According to HSE06 hybrid DFT, LaAg2 [Imma] (crystal structure from r²SCAN, cell edges a, b, c in order of increasing length) has a ballistic conductance per unit area across the (001) plane of 0.463 ×10¹⁵ S/m², a ballistic conductance per unit area across the (100) plane of 0.525 ×10¹⁵ S/m², a ballistic conductance per unit area across the (010) plane of 0.417 ×10¹⁵ S/m², a ballistic conductance per unit area across the (110) plane of 0.514 ×10¹⁵ S/m², a ballistic conductance per unit area across the (101) plane of 0.516 ×10¹⁵ S/m² and a ballistic conductance per unit area across the (011) plane of 0.460 ×10¹⁵ S/m².
According to ωB97M-V//r²SCAN+rVV10, the reaction Ru(tmm)(CO)3 → Ru(tmm)(CO)2* + CO (Ru(tmm)(CO)3 = tricarbonyl(trimethylenemethane)ruthenium) on amorphous SiO2 after drying, with exposed, strained Si and a free OH coverage of 1.4 per nm² (1.45 nm² supercell) (remark: r2SCAN+rVV10 missed its lab check on barriers; a lower path may exist; one patch of a glass that a learned potential made; the slab has a lower form) has an activation barrier from the adsorbed state of 1.73 eV and an ETS relative to the separated reactants of 0.99 eV.
At the RPBE//rev-vdW-DF2 level, CH2CH* → CH2* + CH* on N/Ti-terminated TiN(100) (remark: not checked against measurements) shows a ΔrE for separately adsorbed species of 2.15 eV.
At the CCSD(T)//ωB97X-D3(BJ) level, gas-phase abstraction from TiCl4 by CH3 to form TiCl3 and CH3Cl (remark: the same calculation in ωB97M-V missed its lab check on activation energies; its basis overbinds saddles with such heavy atoms, so the barrier is probably too low) shows an enthalpic barrier at 298 K from infinitely separated reactants along the doublet reaction path of 45.7 kJ/mol.
According to transition-state theory with Eckart tunneling on ωB97M-V//ωB97X-D3(BJ), the gas-phase reaction HfCl4 + Si(OH)(NH2)3 → Hf(OSi(NH2)3)Cl3 + HCl (second reactant: a molecular model of a silanol on nitride; surface modeled: silicon nitride) (remark: not checked against measurements; another of the model's groups binds in the highest saddle, which may lie too low; overstated, as the saddle lies below the reactants) has a log10 per-collision reaction probability (HPL, 100 °C) of -0.1, a log10 per-collision reaction probability (HPL, 200 °C) of -0.8, a log10 per-collision reaction probability (HPL, 300 °C) of -1.7 and a log10 per-collision reaction probability (HPL, 400 °C) of -2.5.
According to LAK ΔSCF on r²SCAN geometries, an In atom (with a share of the trapped electrons; neighbours O at 2.12, 2.14 and 2.19 Å; nearest metal Zn at 2.57 Å; 3.12 Å from the defect) at interstitial H (charge -1; as a hydroxyl; nearest metals Zn at 2.6 Å, In at 2.7 Å, Ga at 2.7 Å, Zn at 2.8 Å and Ga at 2.9 Å) in amorphous InGaZnO4 with a low mass density of 4.75 g cm⁻³ (remark: not checked against measurements; a learned potential made the glass; metals trap two of the electrons, and in HSE06 such forms are almost never as stable as charge +1; includes a lasting rearrangement of the glass; without the cell's charged background, about 0.2 eV higher per unit of positive charge) has an In 3d core-level binding energy shift relative to the In average in the defect-free film of -0.31 eV.
According to PBEsol on r²SCAN+rVV10 geometries, MgO in the rock-salt structure with Be occupying 2 of the 16 Mg sites in the cell (one quasi-random cell, (001) film at 0% biaxial strain, space group Cm, pseudocubic axes a ≤ b) (remark: this method missed its lab check) has an aa component of the electronic dielectric tensor of 3.18, a clamped-ion permittivity along the b axis of 3.20 and a high-frequency dielectric constant along c of 3.18.
According to RPBE on rescaled r²SCAN geometries, a freestanding 1.83 nm thick membrane with (110) surface orientation, made of Al [Fm-3m] (13 monolayers) (remark: this method missed its lab check on elements' work functions) has a work function of 4.02 eV.
According to HISS, interstitial O in amorphous In-Ga-Zn oxide (In:Ga:Zn = 2:1:3) (at a site where it rests at charge 0 as a peroxide ion, with O bonded to Zn at 1.95 Å, Zn at 2.13 Å, In at 2.24 Å, and O bonded to Zn at 2.02 Å, Ga at 2.16 Å, Zn at 2.47 Å) (remark: a learned potential made the glass; not checked against measurements, and a related check on crystals missed; one site in one model; includes a lasting rearrangement of the glass) has a (0/2-) defect level below the bottom of the conduction band of 0.93 eV and a (0/2-) defect level above the top of the valence band of 2.18 eV.
At the HISS + one-dimensional multiphonon theory with HSE06 coupling level, the N_i-H_i complex in 4H-SiC (total spin moment of 1 μB in the +1 charge state and 0 μB in the 0 charge state) (remark: such values missed their lab check badly, and real capture can be far faster) shows a direct multiphonon-emission cross section for valence-band hole capture at 300 K, q = 0 of 2e-15 cm².
At the HSE06 on r²SCAN geometries level, SiGe (F-43m) with P on 3.12% of the Si sites (7.3×10²⁰ cm⁻³) (ordered alloy, periodic array of neutral dopants, at the undoped r2SCAN lattice, no spin-orbit coupling) (remark: not checked against measurements) shows a free electrons per dopant of 1 and a calculated band gap Eg of the undoped host of 1.091 eV.
At the PBEsol on r²SCAN+rVV10 geometries level, MgO in the rock-salt structure with Be occupying 1 of the 16 Mg sites in the cell ((111) film at +1% biaxial strain, space group Cm, pseudocubic axes a ≤ b ≤ c) (remark: not checked against measurements) shows an average BEC of O along a of -1.97 e, an average Born dynamical charge of O along b of -1.97 e and an average Born effective charge of O along the c axis of -1.97 e.